Y2InN [Cmcm], (001) face, thickness t = 7.2 Å by r2SCAN meta-GGA => work function φ 3.00 eV
Sr3Au4Al2 [C2/m], (010) face, thickness t = 9.1 Å by HISS => work function φ 3.20 eV
TaCu, (101) surface slab, ~10 Å thick ({221} of the parent cubic lattice), outermost Cu replaced by Ag by DFT (PBEsol) => work function φ 4.61 eV
Zr3FeCu [C2/m], (100) face, thickness t = 3.9 Å by HSE03 => work function φ 2.91 eV
MoCoNi2 [I4/mmm], (100) face, thickness t = 7.0 Å by r2SCAN meta-GGA => work function φ 4.80 eV
SrMg2In6 [Immm], (100) surface, 8.9 Å film by HSE06 hybrid DFT => work function φ 3.80 eV
ordered W0.5Mo0.5STe, Cl-on-S substitution (next to 1 Mo and 2 W) in a sheet, substitution level 1/12 by HSE06 hybrid DFT (remark: doubtful) => work function φ 3.49 eV
Au4InGa2, (10-11) surface slab, ~11 Å thick, indexed on the ordered crystal's axes, outermost Ga replaced by Sn by r2SCAN meta-GGA => work function φ 4.52 eV
TaSi [P213], (001) surface, 7.5 Å film by HSE06 hybrid DFT (remark: doubtful) => work function φ 4.03 eV
NiAgCu4Al2 [R3m], (11-20) surface, 10.3 Å film by HSE06 hybrid DFT => work function φ 4.67 eV
La4InTe3 [I4/mmm], (100) surface, 12.8 Å film by r2SCAN meta-GGA => work function φ 3.09 eV
YPt5Al2 [I4/mmm], (100) face, thickness t = 8.1 Å by r²SCAN+SOC => work function φ 4.45 eV
Ni2AgCuIn2 [P3m1], (11-20) surface, 6.5 Å film by DFT (PBEsol) => work function φ 4.59 eV
W2RuPt [I4/mmm], (100) face, thickness t = 3.9 Å by r²SCAN+SOC => work function φ 4.54 eV
Sc3Hf2N4 [C2/m], (001) face, thickness t = 6.7 Å by HSE06 hybrid DFT => work function φ 3.66 eV
Ca2Pd3Sb [P6_3/mmc], (10-10) face, thickness t = 9.7 Å by HSE06 hybrid DFT => work function φ 2.79 eV